Li₂CuBiS₄ (I4̄2m)
functional: DFT (r2SCAN)
highest zone-centre vibration of the computed cell: 382.0 cm⁻¹

Ga₄Al₂PSb₅ (P3m1)
functional: DFT (r2SCAN)
lowest optical phonon at the zone centre (negative if imaginary): 32.68 cm⁻¹

LiCd₂AlS₄ (I4̄2m)
functional: hybrid DFT (HSE06)
volume: 23 Å³/atom

ScAu₄ (C2/m)
functional: HSEsol
density of states within about 0.4 eV of the Fermi level: 0.208 states/eV per atom

Ta4NiCo (I422)
functional: DFT (r2SCAN)
volume: 15 Å³/atom

ZnSnP2 (P-4m2), -0.8% biaxial strain in the (001) plane
functional: DFT-PBEsol
computed smallest direct gap: 0.583 eV
observed: unstrained ZnSnP2 (I-42d): band gap 1.66 eV

TiTaPtAl₅ (Pmm2)
functional: DFT-PBEsol
energy of formation: -0.5 eV/atom

BiGaO₃ (Cm)
functional: AK13
hole mass (harmonic mean over directions): 1.333 m_e

HfMoS₄ (C2/c)
functional: rVV10
remark: without LO-TO splitting
top optical phonon: 369 cm-1

Cr₃Si (Fm3̄m)
functional: DFT (r2SCAN)
remark: doubtful
net moment: 0.5 μB/atom

SnPbGe₃Si₃ (Pm)
functional: DFT-PBEsol
transverse speed of sound in a polycrystal: 2.684 km/s
elastic Debye temperature: 303.5 K

BaPt₄Cd (F4̄3m), +1% biaxial strain parallel to (001)
functional: hybrid DFT (HSE06)
computed band gap: 0.0 eV